Calculated properties

a-Hf25.2Al9.8O65 by r2SCAN meta-GGA (remark: a learned potential made the glass) → low-frequency dielectric constant 17.2
a-Hf25.8Al7.9Si6O30.2N30.2 by r²SCAN with HSE06's shift (remark: a learned potential made the glass) → computed Tauc band gap 3.65 eV, real part of the refractive index at 633 nm 2.281
a-Si12.8P8.9Zn8.2Al5.7O64.5 by r²SCAN with HSE06's shift (remark: a learned potential made the glass) → computed Tauc band gap 5.10 eV, real part of the refractive index at 633 nm 1.540
a-Si28.2Ba7.7Al6.8O23.5N33.8 by r²SCAN+rVV10 (remark: a learned potential made the glass) → material density 3.532 g/cm^3, tensile modulus 127 GPa, cation coordination number (mean) 4.66, mean nearest-neighbour bond distance 2.073 Å, formation energy per atom (E_form) -1.92 eV atom⁻¹
amorphous Si71Al21Y8 oxide by HSE06 hybrid DFT (remark: a learned potential made the glass) → computed band gap (tail states included) 5.86 eV
a-Ta22.1Al6.1Ti2.5O69.3 by r²SCAN with HSE06's shift (remark: a learned potential made the glass) → computed Tauc band gap 4.61 eV, real part of the refractive index at 633 nm 2.011
amorphous germanium-silicon-selenium (21 at.% Ge, 25 at.% Si and 54 at.% Se) by r2SCAN meta-GGA (remark: a learned potential made the glass) → low-frequency dielectric constant 10.0
a-Ta19.3Ti10.8O69.9 by r2SCAN meta-GGA (remark: a learned potential made the glass) → low-frequency dielectric constant 22.8
amorphous As36S50Se14 by r2SCAN meta-GGA (remark: a learned potential made the glass) → low-frequency dielectric constant 9.53
a-Ta17.3Ti11.4Sc2.2O69.2 by r²SCAN+rVV10 (remark: a learned potential made the glass) → material density 6.252 g/cm^3, tensile modulus 95.9 GPa, cation coordination number (mean) 5.59, mean nearest-neighbour bond distance 1.952 Å, formation energy per atom (E_form) -3.16 eV atom⁻¹
a-Al22.2Mg22.2O55.6 by r²SCAN+rVV10 (remark: a learned potential made the glass) → material density 3.039 g/cm^3, tensile modulus 141 GPa, cation coordination number (mean) 4.62, mean nearest-neighbour bond distance 1.919 Å, formation energy per atom (E_form) -3.08 eV atom⁻¹
amorphous Al75Zr20Ti5 oxide by r2SCAN meta-GGA (remark: a learned potential made the glass) → low-frequency dielectric constant 10.9
amorphous Y44Al31Ta25 oxide by r²SCAN with HSE06's shift (remark: a learned potential made the glass) → computed Tauc band gap 5.27 eV, real part of the refractive index at 633 nm 1.932
amorphous antimony-tellurium-selenium (35 at.% Sb, 5 at.% Te and 60 at.% Se) by r2SCAN meta-GGA (remark: a learned potential made the glass) → low-frequency dielectric constant 30.3
a-Si19.1Sr10.3Al8.8O61.8 by r²SCAN+rVV10 (remark: a learned potential made the glass) → material density 3.169 g/cm^3, tensile modulus 71.5 GPa, cation coordination number (mean) 4.85, mean nearest-neighbour bond distance 2.047 Å, formation energy per atom (E_form) -3.16 eV atom⁻¹
a-Al31.5La9.1Mg5O31N23.4 by r²SCAN with HSE06's shift (remark: a learned potential made the glass) → real part of the refractive index at 633 nm 1.991